First-principles data

1. layered hexagonal (held flat) GaN with Gd on 8.33% of the cation sites, clamped to the wurtzite phase's (0001) plane at +2% biaxial strain, one quasi-random Ga44Gd4N48 cell: PBEsol (remark: not checked against measurements) ΔE relative to the wurtzite film 399.3 meV per formula unit
2. AlN with dual cation substitution by Ca (8.33%) and Si (8.33%) in the layered-hexagonal (h-BN-type) phase, layers held planar, lattice-matched in plane to wurtzite (0001), biaxially strained by 0%, one SQS supercell (Al₄₀Ca₄Si₄N₄₈): r2SCAN+rVV10 (remark: not checked against measurements) ΔE relative to the wurtzite film 467.5 meV per formula unit
3. B-substituted Al₀.₆₇Sc₀.₃₃N in the layered hexagonal phase, kept flat, with B at 16.7% cation-site occupancy, lattice-matched in plane to wurtzite (0001), biaxially strained by -3%, one SQS supercell (Al₂₄Sc₁₆B₈N₄₈): HSE06 on r2SCAN+rVV10 geometries (remark: not checked against measurements) ΔE relative to the wurtzite film 252.2 meV per formula unit
4. AlN with dual cation substitution by Mg (16.7%) and Ta (8.33%) in the layered-hexagonal (h-BN-type) phase, layers held planar, lattice-matched in plane to wurtzite (0001), biaxially strained by 0%, one SQS supercell (Al₃₆Mg₈Ta₄N₄₈): r2SCAN (remark: not checked against measurements) ΔE relative to the wurtzite film 324.7 meV per formula unit